Simulation summary

compound & symmetry & case & method & remark & result \\
\hline
ZrNi4Zn & F-43m & - & r2SCAN & doubtful: it includes the strain energy of another functional's geometry & formation energy -0.41 eV atom⁻¹ \\
Cr1 Si1 Zr1 & Pnma & - & PBE & - & volume 15.6 Å^3/atom \\
Cd1 Hg1 S1 Te1 & P3m1 & uniaxial [0001] strain of +1%, laterally clamped & PBE & without LO-TO splitting & maximum zone-center phonon frequency (no LO-TO splitting) 236 cm-1 \\
Ba2 Hf3 O9 Sr1 & Cmmm & - & PBEsol & - & density ρ 8.065 g/cm3; mean distance to the closest neighbouring atom 2.240 Å; length of lattice vector a 5.873 Å; lattice parameter b 17.60 Å; length of lattice vector c 4.150 Å; ⟨d⟩ from the Hf site to its 6 NNs 2.075 Å \\
La2 O6 Pb1 Zr1 & R-3 & - & PBE+U & without LO-TO splitting & maximum zone-center phonon frequency (no LO-TO splitting) 618 cm-1 \\
Cd1 I2 & - & 2D sheet, under an in-plane biaxial strain of +1% & HSE06@PBE & - & E_vac − E_VBM 6.93 eV \\
Cu2Sc2S3Se & C2 & -3% uniaxial strain along [100] & PBEsol & - & length of lattice vector a 12.11 Å; lattice parameter b 5.593 Å; length of lattice vector c 5.402 Å; density ρ 3.902 g/cm3; mean distance to the closest neighbouring atom 2.331 Å; shortest Cu–neighbor distance in the first coordination shell 2.268 Å \\
Sr2HfPbO6 & P4/mmm & - & SevenNet-0 (machine-learned potential) & - & volume 14.9 Å^3/atom \\
ordered W0.5Mo0.5Te2 & C2/m & uniaxial strain ε = -1.6% along [001] & rev-vdW-DF2 & - & volume 25.2 Å^3/atom \\
Hf2Ti2C3N & R-3m & - & PET-OMat-S (machine-learned potential) & - & B_0 236 GPa \\
Ge2 O8 Si1 Zr1 & C2 & C2 chemical order, 100% hetero-pairs & PBEsol & - & volume 16.8 Å^3/atom \\
ordered Ta0.5Nb0.5C & P-6m2 & (0001) plane strained biaxially by -0.8% & PBE & - & DOS within ~0.2 eV of E_F 0.812 states/eV per atom; ⟨v_F⟩ 3.381 10⁵ m/s; strain energy per atom 2.994 meV per atom; average in-plane stress (σ_xx + σ_yy)/2 (tensile > 0) -5.102 GPa \\
Sb2 Sn3 & Pn-3m & at the lattice parameters of Sn3As2 & PBEsol & - & mean distance to the closest neighbouring atom 2.901 Å; ⟨d⟩ from the Sb site to its 6 NNs 2.901 Å \\
Cd5 S2 Te8 Zn5 & Cm & (100) plane strained biaxially by +1% & PBEsol & - & electron effective mass 0.08 m0 \\
Li4TiO4 & Cmcm & - & LDA & doubtful & hole effective mass m_h* harmonically averaged over directions 2.342 m0 \\
Ag6 Br1 Cl1 Cr2 O8 & P4mm & - & vdW-DF-cx & - & calculated minimum direct band gap 1.147 eV \\